## slab model of the monoclinic HfO2 (111) surface (P21/c, free-standing, 3 cation layers), with 4 H2O taken up on each face per 49 Å² cell
LDA on r2SCAN+rVV10 geometries results
remark: not checked against measurements; sensitive to the arrangement of H
size of the vacuum-level shift from one face to the other: 0.00 eV

## wurtzite Al0.67Sc0.33N with B on 8.33% of the cation sites, (0001) film at 0% biaxial strain, one quasi-random Al28Sc16B4N48 cell
r²SCAN results
remark: not checked against measurements
open-circuit LA velocity along c, vL^D: 8.19 km s⁻¹